Calculated properties

With HSE06 hybrid DFT, we obtain for near-interface Zn_In in an a-HfO$_2$/a-In$_2$O$_3$ stack (3.1 Å into the amorphous In2O3 from interface 1) (remark: one site in one model; shallow levels aren't counted; includes a wider rearrangement of the stack) an equilibrium trap charge state with E$_F$ at E$_v$ of a-In$_2$O$_3$ of 2 e and a q(E$_F$ = E$_{CBM}$), a-In$_2$O$_3$ of -1 e.